[r2SCAN] CoO₂ (space group Pbcn, no. 60): shear modulus = 156 GPa, Young's modulus = 390 GPa
[r²SCANh] BaMgZnP2 (space group P3m1): average volume per atom = 23.6 Å3/atom
[HSE06] LiCuSe (space group F-43m, no. 216): calculated band-gap energy = 1.77 eV
[r2SCAN] (100)-oriented Cu₂HgTiS₄ surface (space group P-42m, no. 111): IP = 5.11 eV